Relaxed structures from a DFT study of a Ga vacancy near the interface of pseudomorphic Al0.25Ga0.75N on GaN(0001)

They can include metastable forms and reference structures, such as a clean host or a free molecule. Learned potentials proposed many of the starting structures, and made any amorphous part.

A periodic cell (Al20Ga139N160, charge +1), relaxed in r2SCAN:
319
Lattice="12.7344 0 0 0 11.0283 0 0 0 25.7721" pbc="T T T"
N 3.178 1.84 0.672
N 6.362 1.843 0.718
N 9.547 1.842 0.672
N 12.729 1.843 0.716
N 1.585 4.596 0.716
N 4.772 4.596 0.715
N 7.953 4.597 0.713
N 11.14 4.597 0.716
N 3.179 7.356 0.715
N 6.363 7.354 0.669
N 9.546 7.357 0.713
N 12.73 7.355 0.67
N 1.588 10.111 0.717
N 4.768 10.111 0.718
N 7.956 10.111 0.716
N 11.136 10.111 0.717
Ga 1.592 0.924 1.343
Ga 4.765 0.925 1.343
Ga 7.96 0.925 1.342
Ga 11.133 0.925 1.343
Ga 3.179 3.672 1.342
Ga 9.546 3.674 1.341
Ga 1.582 6.438 1.342
Ga 4.776 6.438 1.34
Ga 7.95 6.439 1.34
Ga 11.143 6.439 1.341
Ga 6.362 9.186 1.341
Ga 12.729 9.187 1.343
Ga 6.363 3.68 1.353
Ga 12.73 3.679 1.354
Ga 3.178 9.192 1.354
Ga 9.546 9.192 1.353
N 1.592 0.922 3.296
N 4.772 0.922 3.296
N 7.959 0.922 3.295
N 11.139 0.922 3.296
N 3.183 3.675 3.295
N 6.366 3.678 3.302
N 9.55 3.676 3.295
N 12.733 3.677 3.303
N 1.589 6.435 3.295
N 4.776 6.435 3.294
N 7.956 6.435 3.294
N 11.143 6.435 3.295
N 3.182 9.191 3.303
N 6.366 9.19 3.294
N 9.549 9.192 3.302
N 12.733 9.19 3.296
Ga -0.001 1.838 3.933
Ga 3.182 1.839 3.936
Ga 6.366 1.839 3.932
Ga 9.55 1.84 3.935
Ga 1.592 4.596 3.932
Ga 4.774 4.597 3.932
Ga 7.959 4.597 3.932
Ga 11.141 4.596 3.932
Ga 0 7.353 3.934
Ga 3.184 7.352 3.931
Ga 6.367 7.353 3.933
Ga 9.55 7.353 3.931
Ga 1.59 10.111 3.932
Ga 4.775 10.111 3.931
Ga 7.957 10.111 3.931
Ga 11.142 10.111 3.932
N 0.003 1.837 5.887
N 3.186 1.838 5.889
N 6.369 1.84 5.886
N 9.553 1.84 5.888
N 1.595 4.594 5.886
N 4.778 4.596 5.887
N 7.962 4.595 5.886
N 11.145 4.593 5.887
N 0.004 7.351 5.887
N 3.188 7.352 5.885
N 6.37 7.352 5.885
N 9.554 7.352 5.885
N 1.595 10.111 5.886
N 4.778 10.111 5.885
N 7.96 10.111 5.886
N 11.145 10.111 5.887
Ga 1.593 0.919 6.523
Ga 4.779 0.919 6.521
Ga 7.961 0.922 6.519
Ga 11.145 0.921 6.521
Ga 0.003 3.675 6.522
Ga 3.187 3.676 6.521
Ga 6.371 3.677 6.523
Ga 9.553 3.677 6.524
Ga 1.598 6.431 6.519
Ga 4.78 6.433 6.521
Ga 7.962 6.433 6.519
Ga 11.146 6.432 6.517
Ga 0.004 9.19 6.518
Ga 3.187 9.19 6.519
Ga 6.368 9.189 6.518
Ga 9.553 9.191 6.518
N 1.595 0.919 8.479
N 4.781 0.919 8.477
N 7.963 0.926 8.473
N 11.147 0.921 8.476
N 0.007 3.672 8.48
N 3.191 3.674 8.476
N 6.374 3.678 8.48
N 9.555 3.675 8.481
N 1.604 6.428 8.473
N 4.785 6.433 8.476
N 7.965 6.431 8.472
N 11.151 6.429 8.471
N 0.008 9.189 8.472
N 3.19 9.189 8.476
N 6.368 9.187 8.472
N 9.554 9.191 8.477
Ga 0.004 1.834 9.116
Ga 3.189 1.837 9.11
Ga 6.371 1.84 9.112
Ga 9.556 1.837 9.113
Ga 1.601 4.591 9.109
Ga 4.78 4.596 9.11
Ga 7.966 4.598 9.116
Ga 11.148 4.592 9.108
Ga 0.011 7.347 9.096
Ga 9.558 7.346 9.099
Ga 3.194 7.35 9.108
Ga 6.378 7.351 9.111
Ga 1.599 10.109 9.107
Ga 4.781 10.109 9.111
Ga 7.954 10.115 9.094
Ga 11.152 10.11 9.099
N 0.022 7.342 11.047
N 7.945 10.124 11.044
N 0.001 1.828 11.081
N 3.189 1.834 11.065
N 6.371 1.841 11.07
N 9.56 1.833 11.075
N 1.604 4.586 11.066
N 4.781 4.596 11.065
N 7.973 4.602 11.077
N 11.151 4.59 11.064
N 3.202 7.348 11.064
N 9.566 7.344 11.055
N 6.388 7.35 11.069
N 1.602 10.108 11.064
N 4.782 10.111 11.069
N 11.158 10.106 11.057
Ga 9.538 9.198 11.628
Ga 1.602 0.915 11.702
Ga 4.78 0.92 11.707
Ga 7.959 0.924 11.705
Ga 11.145 0.905 11.71
Ga 0.009 3.674 11.694
Ga 3.196 3.67 11.704
Ga 6.375 3.682 11.695
Ga 9.56 3.675 11.707
Ga 1.614 6.425 11.693
Ga 4.795 6.432 11.704
Ga 7.98 6.439 11.718
Ga 11.166 6.43 11.683
Ga 0.017 9.174 11.679
Ga 3.192 9.186 11.694
Ga 6.371 9.189 11.7
N 9.507 9.218 13.549
N 6.377 3.69 13.637
N 1.602 6.431 13.649
N 11.208 6.45 13.642
N 0.018 9.126 13.638
N 3.187 9.184 13.646
N 1.622 0.929 13.671
N 4.747 0.938 13.668
N 7.985 0.949 13.672
N 11.113 0.891 13.709
N 3.198 3.631 13.666
N 9.569 3.636 13.666
N 0.005 3.667 13.65
N 4.836 6.448 13.661
N 7.984 6.475 13.706
N 6.366 9.162 13.66
Ga 9.611 7.417 14.218
Ga 11.121 10.022 14.197
Ga 0.001 1.826 14.262
Al 3.186 1.832 14.269
Al 9.548 1.835 14.264
Ga 6.362 1.858 14.286
Ga 1.612 4.583 14.274
Ga 4.787 4.597 14.285
Ga 7.972 4.612 14.311
Ga 11.147 4.604 14.267
Al 0.052 7.324 14.253
Ga 3.217 7.343 14.283
Al 6.397 7.357 14.289
Ga 1.589 10.097 14.268
Ga 4.775 10.109 14.283
Ga 7.945 10.121 14.266
N 0.147 7.269 16.147
N 6.241 7.453 16.135
N 10.139 7.909 16.069
N 10.975 9.398 16.081
N 3.16 1.827 16.166
N 9.535 1.833 16.17
N 6.327 1.878 16.245
N 12.73 1.885 16.238
N 7.914 4.417 16.192
N 1.586 4.55 16.234
N 4.796 4.577 16.243
N 11.17 4.622 16.239
N 3.212 7.383 16.241
N 1.575 10.083 16.236
N 4.697 10.114 16.24
N 7.91 10.142 16.241
Al 0.017 3.723 16.84
Ga 11.263 6.48 16.843
Ga 0.037 9.059 16.84
Al 3.165 9.181 16.839
Ga 1.594 0.908 16.857
Ga 4.744 0.926 16.855
Ga 7.91 0.963 16.863
Ga 3.195 3.653 16.852
Al 6.353 3.691 16.851
Ga 9.523 3.758 16.862
Ga 1.672 6.389 16.861
Ga 4.826 6.428 16.86
Ga 6.308 9.193 16.866
Ga 11.117 1.235 16.954
Al 9.336 9.267 16.984
N 6.35 3.68 18.744
N 12.723 3.68 18.729
N 3.159 9.191 18.733
N 1.61 0.938 18.807
N 4.723 0.943 18.811
N 11.095 0.939 18.814
N 7.97 0.953 18.817
N 3.175 3.636 18.809
N 9.551 3.64 18.808
N 1.561 6.445 18.813
N 4.794 6.454 18.815
N 11.174 6.469 18.789
N 12.714 9.146 18.789
N 6.337 9.175 18.82
N 9.496 9.22 18.804
N 7.918 6.465 18.981
Al 3.173 1.842 19.419
Ga 0.015 1.86 19.437
Ga 6.339 1.86 19.424
Al 9.512 1.853 19.437
Ga 1.586 4.591 19.423
Ga 4.771 4.599 19.42
Ga 7.936 4.607 19.388
Ga 11.139 4.604 19.413
Al 0.003 7.347 19.419
Ga 3.179 7.361 19.421
Al 6.348 7.366 19.401
Ga 9.539 7.353 19.41
Ga 1.581 10.104 19.414
Ga 4.737 10.116 19.423
Ga 11.127 10.091 19.419
Ga 7.904 10.135 19.468
N 3.168 1.841 21.304
N 9.54 1.841 21.309
N 6.347 7.366 21.311
N 12.728 7.356 21.3
N 6.351 1.88 21.377
N 12.722 1.881 21.374
N 1.548 4.577 21.373
N 4.795 4.581 21.375
N 7.917 4.572 21.373
N 11.168 4.584 21.366
N 3.172 7.396 21.374
N 9.553 7.399 21.38
N 1.608 10.093 21.367
N 4.722 10.098 21.376
N 7.969 10.104 21.401
N 11.101 10.099 21.363
Ga 1.589 0.923 21.984
Ga 4.753 0.928 21.985
Ga 7.947 0.937 21.997
Ga 11.125 0.927 21.986
Ga 3.173 3.671 21.983
Al 6.353 3.681 21.979
Ga 9.542 3.679 21.979
Al 12.724 3.684 21.984
Ga 1.578 6.439 21.981
Ga 4.768 6.44 21.981
Ga 7.94 6.442 21.96
Ga 11.145 6.442 21.983
Al 3.168 9.194 21.983
Ga 6.343 9.19 21.992
Al 9.539 9.201 21.981
Ga 12.724 9.185 21.982
N 1.617 0.942 23.933
N 4.731 0.943 23.936
N 7.985 0.947 23.942
N 11.1 0.942 23.933
N 3.175 3.639 23.934
N 9.544 3.641 23.932
N 6.359 3.681 23.87
N 12.725 3.679 23.87
N 1.549 6.456 23.932
N 4.801 6.457 23.934
N 7.917 6.458 23.924
N 11.171 6.457 23.934
N 3.172 9.194 23.871
N 6.355 9.155 23.941
N 9.543 9.196 23.869
N 12.724 9.153 23.932
Al 3.175 1.842 24.549
Ga 6.356 1.849 24.542
Al 9.544 1.844 24.55
Ga 12.727 1.847 24.541
Ga 1.58 4.596 24.539
Ga 4.771 4.596 24.538
Ga 7.947 4.6 24.535
Ga 11.139 4.597 24.54
Ga 3.175 7.361 24.539
Al 6.36 7.354 24.544
Ga 9.541 7.36 24.534
Al 12.728 7.356 24.548
Ga 1.586 10.11 24.541
Ga 4.759 10.112 24.542
Ga 7.954 10.112 24.54
Ga 11.131 10.11 24.541

A periodic cell (Al20Ga139N160, charge +2, net moment 1 μB), relaxed in r2SCAN:
319
Lattice="12.7344 0 0 0 11.0283 0 0 0 25.7721" pbc="T T T"
N 3.181 1.84 0.673
N 6.365 1.841 0.718
N 9.55 1.84 0.672
N 12.733 1.841 0.718
N 1.588 4.596 0.719
N 4.774 4.596 0.719
N 7.956 4.597 0.715
N 11.143 4.596 0.718
N 3.181 7.356 0.719
N 6.366 7.354 0.67
N 9.548 7.356 0.715
N 12.732 7.354 0.673
N 1.591 10.11 0.718
N 4.772 10.11 0.719
N 7.959 10.109 0.716
N 11.139 10.109 0.717
Ga 1.595 0.924 1.348
Ga 4.768 0.924 1.347
Ga 7.963 0.924 1.344
Ga 11.136 0.923 1.346
Ga 3.181 3.671 1.347
Ga 9.549 3.672 1.344
Ga 1.584 6.438 1.348
Ga 4.779 6.439 1.346
Ga 7.952 6.438 1.346
Ga 11.146 6.439 1.346
Ga 6.365 9.185 1.346
Ga 12.732 9.186 1.347
Ga 6.366 3.678 1.356
Ga 12.733 3.677 1.358
Ga 3.181 9.192 1.359
Ga 9.549 9.191 1.357
N 1.593 0.92 3.3
N 4.771 0.92 3.298
N 7.96 0.921 3.296
N 11.141 0.92 3.297
N 0 3.677 3.306
N 3.182 3.675 3.299
N 6.366 3.677 3.304
N 9.55 3.675 3.296
N 1.589 6.435 3.3
N 4.776 6.436 3.298
N 7.956 6.436 3.298
N 11.144 6.436 3.298
N 0 9.189 3.299
N 3.182 9.191 3.307
N 6.366 9.189 3.298
N 9.55 9.191 3.305
Ga 0 1.838 3.934
Ga 3.182 1.839 3.938
Ga 6.366 1.837 3.93
Ga 9.551 1.838 3.933
Ga 1.592 4.597 3.936
Ga 4.773 4.597 3.931
Ga 7.959 4.596 3.931
Ga 11.142 4.597 3.93
Ga 0 7.354 3.938
Ga 3.182 7.353 3.935
Ga 6.366 7.353 3.936
Ga 9.551 7.352 3.932
Ga 1.59 10.111 3.936
Ga 4.775 10.111 3.933
Ga 7.957 10.111 3.931
Ga 11.144 10.111 3.932
N 0.002 1.838 5.89
N 3.183 1.839 5.893
N 6.366 1.836 5.885
N 9.553 1.836 5.886
N 1.593 4.597 5.893
N 4.773 4.597 5.887
N 7.96 4.595 5.887
N 11.146 4.596 5.886
N 0.003 7.353 5.893
N 3.183 7.353 5.892
N 6.367 7.353 5.892
N 9.553 7.353 5.89
N 1.592 10.11 5.893
N 4.774 10.109 5.89
N 7.959 10.11 5.887
N 11.145 10.109 5.889
Ga 1.592 0.919 6.522
Ga 4.775 0.919 6.518
Ga 7.959 0.921 6.514
Ga 11.145 0.919 6.517
Ga 0.002 3.676 6.52
Ga 3.184 3.677 6.521
Ga 6.363 3.675 6.509
Ga 9.556 3.675 6.508
Ga 1.593 6.433 6.523
Ga 4.774 6.433 6.517
Ga 7.96 6.433 6.514
Ga 11.146 6.433 6.516
Ga 0.001 9.191 6.521
Ga 3.184 9.19 6.522
Ga 6.367 9.193 6.516
Ga 9.552 9.193 6.514
N 1.593 0.918 8.482
N 4.774 0.917 8.477
N 7.96 0.923 8.473
N 11.147 0.917 8.476
N 0.003 3.675 8.483
N 3.185 3.676 8.482
N 6.359 3.673 8.467
N 9.561 3.672 8.464
N 1.595 6.433 8.487
N 4.774 6.433 8.479
N 7.961 6.432 8.477
N 11.149 6.432 8.476
N 0.002 9.189 8.484
N 3.185 9.188 8.488
N 6.368 9.194 8.477
N 9.553 9.195 8.477
Ga 0.002 1.836 9.106
Ga 3.185 1.838 9.105
Ga 6.365 1.837 9.098
Ga 9.556 1.837 9.095
Ga 1.595 4.594 9.108
Ga 4.776 4.596 9.104
Ga 7.962 4.578 9.071
Ga 11.144 4.595 9.101
Ga 3.186 7.35 9.111
Ga 0.003 7.352 9.106
Ga 6.365 7.356 9.087
Ga 9.559 7.355 9.086
Ga 1.592 10.11 9.108
Ga 4.776 10.111 9.104
Ga 7.96 10.117 9.096
Ga 11.147 10.111 9.104
N 7.964 4.561 11.02
N 0.001 1.833 11.072
N 3.186 1.837 11.068
N 6.363 1.835 11.059
N 9.559 1.837 11.053
N 1.597 4.595 11.075
N 4.775 4.603 11.075
N 11.145 4.599 11.07
N 3.19 7.347 11.087
N 0.004 7.351 11.077
N 6.369 7.357 11.057
N 9.561 7.356 11.054
N 1.592 10.108 11.074
N 4.78 10.11 11.074
N 7.96 10.123 11.065
N 11.147 10.109 11.073
Ga 7.967 6.391 11.592
Ga 1.595 0.919 11.696
Ga 4.778 0.922 11.698
Ga 7.962 0.94 11.685
Ga 11.14 0.92 11.697
Ga 0.003 3.672 11.683
Ga 3.186 3.672 11.697
Ga 6.372 3.672 11.677
Ga 9.552 3.67 11.687
Ga 1.594 6.429 11.699
Ga 4.787 6.435 11.691
Ga 11.146 6.433 11.68
Ga 0.002 9.191 11.698
Ga 3.185 9.193 11.688
Ga 6.376 9.2 11.675
Ga 9.547 9.199 11.667
N 7.943 6.367 13.52
N 7.99 0.981 13.648
N 9.562 3.643 13.647
N 0.003 3.673 13.644
N 6.362 3.68 13.625
N 3.188 9.188 13.65
N 9.529 9.195 13.648
N 1.624 0.931 13.665
N 4.749 0.928 13.669
N 11.107 0.928 13.668
N 3.189 3.641 13.671
N 1.565 6.45 13.68
N 4.851 6.47 13.716
N 11.153 6.459 13.694
N 6.392 9.161 13.674
N 12.731 9.154 13.673
Al 6.48 7.329 14.093
Ga 9.479 7.316 14.117
Al 12.73 7.357 14.246
Ga -0.001 1.826 14.266
Al 3.186 1.829 14.255
Ga 6.36 1.859 14.28
Al 9.558 1.857 14.266
Ga 1.594 4.586 14.27
Ga 4.787 4.589 14.256
Ga 7.963 4.575 14.309
Ga 11.138 4.581 14.251
Ga 3.197 7.356 14.253
Ga 1.591 10.108 14.275
Ga 4.782 10.105 14.269
Ga 11.135 10.103 14.269
Ga 7.959 10.187 14.263
N 7.332 7.727 15.896
N 8.583 7.768 15.955
N 0.002 1.839 16.231
N 3.176 1.811 16.157
N 6.319 1.916 16.238
N 9.584 1.877 16.162
N 7.923 4.495 16.208
N 1.558 4.567 16.242
N 4.791 4.572 16.229
N 11.189 4.551 16.223
N 3.189 7.391 16.232
N 12.725 7.36 16.158
N 1.617 10.068 16.241
N 4.764 10.058 16.236
N 11.071 10.05 16.236
N 7.968 10.319 16.233
Ga 1.594 0.898 16.847
Ga 4.773 0.928 16.848
Ga 11.122 0.928 16.844
Al 0.016 3.617 16.84
Ga 3.159 3.613 16.849
Al 6.39 3.717 16.847
Ga 9.51 3.714 16.848
Ga 1.585 6.421 16.848
Ga 7.956 1.084 16.857
Al 3.189 9.198 16.855
Ga 12.715 9.2 16.861
Ga 6.441 9.35 16.885
Al 9.435 9.38 16.874
Ga 11.44 6.241 16.956
Ga 4.496 6.253 16.973
N 6.355 3.678 18.74
N 12.728 3.678 18.727
N 3.177 9.193 18.737
N 9.533 9.2 18.721
N 1.62 0.94 18.799
N 4.735 0.938 18.8
N 11.104 0.935 18.798
N 7.986 0.966 18.814
N 3.181 3.64 18.8
N 9.555 3.639 18.805
N 1.551 6.456 18.795
N 4.792 6.457 18.809
N 11.175 6.458 18.799
N 6.366 9.167 18.797
N 12.727 9.156 18.804
N 7.919 6.444 18.993
Al 3.177 1.835 19.419
Al 9.552 1.845 19.422
Ga 12.729 1.839 19.42
Ga 6.356 1.851 19.428
Ga 1.58 4.585 19.424
Ga 7.95 4.566 19.407
Ga 11.135 4.559 19.445
Al 0.011 7.376 19.438
Al 6.345 7.377 19.412
Ga 9.544 7.378 19.404
Ga 1.591 10.117 19.424
Ga 4.754 10.12 19.427
Ga 7.957 10.14 19.44
Ga 11.134 10.116 19.422
Ga 4.787 4.559 19.451
Ga 3.153 7.388 19.45
N 3.179 1.841 21.298
N 9.551 1.841 21.303
N 6.351 7.362 21.293
N 12.732 7.354 21.303
N 6.359 1.879 21.375
N 12.73 1.879 21.366
N 1.555 4.579 21.367
N 4.802 4.58 21.38
N 7.922 4.57 21.373
N 11.174 4.581 21.375
N 3.176 7.393 21.377
N 9.555 7.398 21.356
N 1.62 10.092 21.369
N 4.737 10.093 21.369
N 7.987 10.097 21.372
N 11.104 10.092 21.365
Ga 1.594 0.927 21.987
Ga 4.763 0.928 21.991
Ga 7.963 0.934 21.99
Ga 11.133 0.927 21.988
Ga 3.175 3.666 21.993
Al 6.365 3.676 21.992
Ga 9.545 3.668 21.992
Al 12.733 3.675 21.989
Ga 1.578 6.434 21.997
Ga 4.776 6.439 21.995
Ga 7.947 6.436 21.97
Ga 11.146 6.441 21.991
Al 3.178 9.198 21.992
Ga 6.361 9.191 21.991
Al 9.548 9.197 21.986
Ga 12.729 9.189 21.991
N 1.623 0.941 23.932
N 4.736 0.941 23.934
N 7.991 0.942 23.934
N 11.105 0.94 23.932
N 3.179 3.638 23.935
N 9.549 3.639 23.935
N 6.363 3.679 23.874
N 12.732 3.678 23.87
N 1.553 6.455 23.936
N 4.806 6.456 23.934
N 7.921 6.457 23.92
N 11.173 6.456 23.932
N 3.18 9.193 23.872
N 6.364 9.153 23.932
N 9.547 9.192 23.867
N 12.731 9.152 23.933
Ga 6.364 1.845 24.547
Ga 12.732 1.844 24.546
Ga 1.584 4.593 24.549
Ga 4.776 4.594 24.548
Ga 7.952 4.598 24.543
Ga 11.144 4.595 24.546
Ga 3.18 7.361 24.549
Ga 9.545 7.359 24.543
Ga 1.592 10.11 24.547
Ga 4.767 10.11 24.548
Ga 7.961 10.11 24.545
Ga 11.135 10.109 24.546
Al 3.18 1.839 24.554
Al 9.549 1.84 24.553
Al 6.366 7.355 24.551
Al 12.731 7.355 24.555

A periodic cell (Al20Ga139N160, charge +2, net moment 1 μB), relaxed in r2SCAN:
319
Lattice="12.7344 0 0 0 11.0283 0 0 0 25.7721" pbc="T T T"
N 3.179 1.839 0.672
N 6.362 1.842 0.719
N 9.548 1.84 0.672
N 12.73 1.841 0.715
N 1.586 4.596 0.715
N 4.773 4.596 0.716
N 7.954 4.596 0.713
N 11.141 4.596 0.716
N 3.18 7.356 0.715
N 6.364 7.353 0.67
N 9.547 7.356 0.713
N 12.731 7.354 0.67
N 1.589 10.11 0.716
N 4.769 10.11 0.718
N 7.957 10.11 0.716
N 11.137 10.11 0.716
Ga 1.594 0.923 1.339
Ga 4.766 0.924 1.34
Ga 7.961 0.924 1.339
Ga 11.135 0.924 1.339
Ga 3.181 3.672 1.339
Ga 9.548 3.673 1.338
Ga 1.584 6.437 1.338
Ga 4.778 6.437 1.338
Ga 7.952 6.437 1.338
Ga 11.145 6.438 1.338
Ga 6.364 9.185 1.338
Ga 12.731 9.185 1.339
Ga 6.365 3.679 1.35
Ga 12.732 3.678 1.35
Ga 3.18 9.191 1.351
Ga 9.548 9.191 1.35
N 1.591 0.922 3.294
N 4.771 0.922 3.295
N 7.958 0.922 3.294
N 11.139 0.922 3.294
N 3.182 3.675 3.294
N 6.365 3.678 3.301
N 9.549 3.676 3.293
N 12.732 3.677 3.301
N 1.588 6.435 3.293
N 4.775 6.435 3.293
N 7.956 6.435 3.293
N 11.142 6.435 3.293
N 3.181 9.191 3.301
N 6.365 9.189 3.293
N 9.548 9.192 3.301
N 12.732 9.189 3.294
Ga 3.179 1.84 3.936
Ga 6.363 1.84 3.931
Ga 9.547 1.84 3.934
Ga 12.731 1.838 3.932
Ga 1.589 4.596 3.931
Ga 4.771 4.597 3.932
Ga 7.957 4.597 3.932
Ga 11.138 4.596 3.931
Ga 3.181 7.352 3.931
Ga 6.364 7.353 3.933
Ga 9.547 7.353 3.931
Ga 12.731 7.353 3.933
Ga 1.587 10.112 3.931
Ga 4.772 10.112 3.93
Ga 7.954 10.112 3.931
Ga 11.139 10.112 3.931
N 0.002 1.838 5.884
N 3.185 1.838 5.887
N 6.368 1.84 5.884
N 9.553 1.84 5.885
N 1.595 4.594 5.884
N 4.778 4.596 5.885
N 7.962 4.595 5.885
N 11.144 4.594 5.885
N 0.004 7.352 5.884
N 3.188 7.352 5.883
N 6.37 7.352 5.884
N 9.553 7.352 5.884
N 1.594 10.111 5.883
N 4.778 10.111 5.883
N 7.96 10.111 5.885
N 11.145 10.111 5.885
Ga 1.595 0.919 6.525
Ga 4.78 0.919 6.524
Ga 7.963 0.923 6.521
Ga 11.146 0.921 6.523
Ga 0.005 3.675 6.524
Ga 3.189 3.676 6.524
Ga 6.372 3.677 6.526
Ga 9.554 3.676 6.527
Ga 1.599 6.431 6.521
Ga 4.781 6.433 6.524
Ga 7.963 6.432 6.522
Ga 11.148 6.431 6.519
Ga 0.005 9.19 6.519
Ga 3.188 9.19 6.521
Ga 6.369 9.19 6.521
Ga 9.555 9.191 6.521
N 1.594 0.92 8.477
N 4.78 0.92 8.475
N 7.962 0.927 8.471
N 11.146 0.922 8.475
N 0.005 3.672 8.478
N 3.19 3.675 8.474
N 6.374 3.679 8.479
N 9.554 3.676 8.479
N 1.602 6.429 8.47
N 4.784 6.434 8.475
N 7.964 6.432 8.472
N 11.149 6.429 8.469
N 0.007 9.189 8.469
N 3.188 9.19 8.473
N 6.367 9.188 8.471
N 9.553 9.191 8.475
Ga 0.001 1.835 9.12
Ga 3.187 1.838 9.113
Ga 6.369 1.841 9.117
Ga 9.554 1.838 9.118
Ga 1.598 4.592 9.112
Ga 4.778 4.596 9.114
Ga 7.964 4.599 9.121
Ga 11.146 4.593 9.113
Ga 0.009 7.348 9.099
Ga 9.556 7.347 9.102
Ga 3.191 7.351 9.11
Ga 6.375 7.352 9.115
Ga 1.597 10.11 9.109
Ga 4.778 10.111 9.113
Ga 7.952 10.117 9.097
Ga 11.15 10.112 9.102
N 0.02 7.343 11.045
N 7.945 10.126 11.043
N 0 1.829 11.08
N 3.188 1.835 11.063
N 6.37 1.843 11.07
N 9.559 1.835 11.075
N 1.603 4.587 11.065
N 4.78 4.596 11.065
N 7.972 4.604 11.077
N 11.149 4.591 11.065
N 3.2 7.35 11.061
N 9.566 7.346 11.053
N 6.386 7.352 11.07
N 1.601 10.11 11.062
N 4.78 10.113 11.066
N 11.158 10.108 11.055
Ga 9.539 9.2 11.63
Ga 1.601 0.916 11.705
Ga 4.78 0.922 11.709
Ga 7.959 0.926 11.708
Ga 11.144 0.907 11.713
Ga 0.008 3.674 11.697
Ga 3.195 3.67 11.707
Ga 6.376 3.683 11.703
Ga 9.559 3.677 11.715
Ga 1.612 6.425 11.694
Ga 4.791 6.431 11.702
Ga 7.982 6.439 11.719
Ga 11.166 6.431 11.687
Ga 0.017 9.175 11.681
Ga 3.192 9.187 11.695
Ga 6.37 9.194 11.698
N 9.508 9.221 13.549
N 6.38 3.694 13.643
N 1.601 6.431 13.647
N 11.208 6.451 13.642
N 0.018 9.128 13.636
N 3.186 9.186 13.645
N 1.621 0.93 13.67
N 4.747 0.94 13.668
N 11.111 0.894 13.709
N 7.985 0.951 13.673
N 3.197 3.631 13.665
N 9.564 3.641 13.671
N 0.004 3.668 13.65
N 4.833 6.448 13.657
N 7.985 6.48 13.707
N 6.366 9.165 13.657
Al 6.396 7.357 14.246
Ga 9.614 7.42 14.218
Ga 11.122 10.025 14.196
Ga 0 1.828 14.264
Al 3.185 1.833 14.27
Al 9.547 1.839 14.266
Ga 6.362 1.86 14.288
Ga 1.611 4.583 14.274
Ga 4.786 4.596 14.285
Ga 7.97 4.619 14.326
Ga 11.146 4.605 14.27
Al 0.051 7.325 14.253
Ga 3.212 7.344 14.28
Ga 1.589 10.099 14.268
Ga 4.773 10.113 14.279
Ga 7.946 10.124 14.264
N 0.149 7.271 16.145
N 6.209 7.462 16.116
N 10.137 7.911 16.07
N 10.979 9.4 16.079
N 3.162 1.822 16.166
N 9.531 1.846 16.172
N 6.33 1.884 16.247
N 12.731 1.885 16.238
N 1.587 4.55 16.234
N 7.906 4.478 16.22
N 4.793 4.572 16.243
N 11.17 4.624 16.239
N 3.219 7.383 16.239
N 1.578 10.082 16.235
N 4.706 10.105 16.239
N 7.915 10.145 16.241
Al 0.016 3.724 16.839
Ga 11.265 6.481 16.838
Ga 0.04 9.059 16.84
Al 3.167 9.18 16.839
Ga 1.593 0.906 16.857
Ga 4.748 0.928 16.853
Ga 7.913 0.971 16.865
Ga 3.192 3.646 16.852
Al 6.357 3.697 16.854
Ga 9.516 3.772 16.862
Ga 1.672 6.389 16.858
Ga 4.795 6.407 16.869
Ga 6.317 9.222 16.877
Ga 11.115 1.246 16.953
Al 9.349 9.281 16.984
N 6.348 3.674 18.747
N 12.724 3.679 18.729
N 3.162 9.188 18.732
N 1.61 0.936 18.807
N 4.724 0.939 18.81
N 11.096 0.939 18.813
N 7.971 0.95 18.818
N 3.176 3.633 18.81
N 9.553 3.637 18.809
N 1.563 6.443 18.811
N 4.795 6.449 18.815
N 11.177 6.466 18.786
N 12.716 9.145 18.789
N 6.341 9.171 18.82
N 9.499 9.22 18.804
N 7.92 6.456 19.002
Al 3.173 1.839 19.419
Al 9.515 1.85 19.438
Ga 0.016 1.859 19.436
Ga 6.338 1.854 19.425
Ga 1.587 4.589 19.422
Ga 4.771 4.591 19.425
Ga 7.937 4.572 19.402
Ga 11.141 4.601 19.414
Al 0.007 7.346 19.418
Ga 3.176 7.36 19.422
Al 6.325 7.373 19.414
Ga 9.566 7.363 19.415
Ga 1.583 10.103 19.414
Ga 4.735 10.115 19.424
Ga 11.133 10.094 19.418
Ga 7.909 10.135 19.472
N 3.17 1.839 21.304
N 9.541 1.839 21.311
N 6.352 7.362 21.307
N 12.729 7.354 21.299
N 6.352 1.878 21.379
N 12.723 1.879 21.375
N 1.55 4.575 21.374
N 4.796 4.578 21.378
N 7.918 4.57 21.374
N 11.169 4.582 21.366
N 3.175 7.393 21.375
N 9.551 7.396 21.373
N 1.61 10.091 21.367
N 4.725 10.094 21.377
N 7.971 10.101 21.403
N 11.102 10.096 21.363
Ga 1.59 0.921 21.982
Ga 4.755 0.925 21.985
Ga 7.949 0.935 21.997
Ga 11.126 0.925 21.985
Ga 3.174 3.668 21.982
Al 6.355 3.678 21.982
Ga 9.544 3.676 21.98
Al 12.725 3.682 21.982
Ga 1.579 6.437 21.979
Ga 4.77 6.437 21.982
Ga 7.943 6.438 21.967
Ga 11.146 6.439 21.982
Al 3.17 9.191 21.982
Ga 6.346 9.187 21.993
Al 9.54 9.197 21.98
Ga 12.725 9.183 21.98
N 1.617 0.94 23.933
N 4.732 0.941 23.937
N 7.985 0.945 23.944
N 11.1 0.941 23.934
N 3.175 3.637 23.935
N 9.545 3.639 23.933
N 6.359 3.679 23.873
N 12.726 3.678 23.871
N 1.549 6.455 23.933
N 4.802 6.455 23.935
N 7.917 6.457 23.926
N 11.171 6.456 23.933
N 3.173 9.193 23.872
N 6.356 9.153 23.942
N 9.544 9.194 23.869
N 12.725 9.152 23.932
Al 3.175 1.84 24.546
Ga 6.357 1.847 24.54
Al 9.544 1.843 24.547
Ga 12.727 1.845 24.536
Ga 1.581 4.595 24.535
Ga 4.771 4.595 24.535
Ga 7.948 4.597 24.532
Ga 11.14 4.596 24.537
Ga 3.176 7.359 24.535
Al 6.361 7.353 24.544
Ga 9.542 7.358 24.532
Al 12.728 7.354 24.544
Ga 1.586 10.109 24.537
Ga 4.76 10.11 24.539
Ga 7.955 10.11 24.537
Ga 11.131 10.109 24.537
